{"compound": "CaF2(111) facet", "system": "top Ca atom (originally bonded to 7 F) carrying 1 NH3, 1.52 nm² cell", "method": "r²SCAN+rVV10", "Bader charge of the Ca atom [e]": 1.69, "total Bader charge of the ligands [e]": 0.04, "outward displacement of the Ca atom [Å]": 0.12, "length of the Ca atom's shortest bond to the surface [Å]": 2.36, "number of the Ca atom's remaining bonds to the surface": 7}